Calculated properties

HSE predicts that the (100) surface of HgP2 in P43212 (7.9 Å film) has an ionization energy of 4.80 eV.
r2SCAN+D3(BJ)-ATM gives a neutral Zr vacancy in tetragonal ZrOS in P4/nmm (24-atom supercell, elemental reference states) a formation energy of 11.71 eV.